Computed values

compound	symmetry	experiment	functional	remark	magnetic moment per atom [μB/atom]
VP2O7	#61	-	r2SCAN+U	-	0.1
IrCuO2	#10	-	r2SCAN	the magnetic order is undecided	0.1
AlGa2Ho4Si2	#12	-	r2SCAN	4f moments left out; the magnetic order is undecided	0.1
MoAl2Se4	#148	-	r2SCAN+rVV10	-	0.0
NaSrNbVO6	P21	-	r2SCAN	-	0.1
olivine Mn2GeO4	-	-	HSE06	-	0.0
Cr2CuAs2	Cmcm	-	r2SCAN+rVV10	-	0.0
MnVO4	Imma	-	r2SCAN+U	-	0.0
NbVP2S6	C2	-	r2SCAN	-	0.0
Mg3Zn2O5	R-3m	-	r2SCAN	-	0.0
Mg3NTe2	#164	-	r2SCAN+rVV10	-	0.0
Cu2Ti4Ba	#129	-	r2SCAN	the magnetic order is undecided	0.0
La2Ca2O5	#63	-	r2SCAN	-	0.0
Rb2NH2Cl	#26	-	r2SCAN+rVV10	-	0.0
CrBaS3	#19	-	r2SCAN	the magnetic order is undecided	0.4
Co2Sn5	C2/c	-	r2SCAN	-	0.0
Ga3NbB2	#38	-	r2SCAN	-	0.0
SnZrHfO6	#163	-	r2SCAN+rVV10	-	0.0
Ca2Fe2TaN5	P21	-	HSE06	-	0.0
Nb2Sc4C3O3	#164	-	r2SCAN	-	0.0
In2MgCu2S5	#8	-	HSE06	-	0.0
K2Sn2Se3	Pmmn	-	rev-vdW-DF2	-	0.0
Fe2Zn3Ba4Si3O16	#4	-	r2SCAN	-	0.0
GaMn3Ti2	#194	-	PBEsol	-	0.0
Ir2PtO6	#31	-	r2SCAN	the magnetic order is undecided	0.0
In2AgY2	#26	-	r2SCAN	-	0.0
FeBiO3	#185	FeBiO3 (perovskite): saturation moment per atom = 0.01 μB (in a saturating field, 5 K, weak ferromagnetism of canted antiferromagnet, epitaxial film, SQUID magnetometry)	r2SCAN+rVV10	-	0.0
GaO3CF	#186	-	r2SCAN+rVV10	-	0.0
Tc6Ti2Mn3Cu3Ca2O24	#148	-	r2SCAN+U	-	0.3
GaYBaTe4	#62	-	r2SCAN	-	0.0
Ni4CoGeTe2	#166	-	r2SCAN	-	0.0
Ca2MgCdAs2I2	P3m1	-	HSE06	-	0.0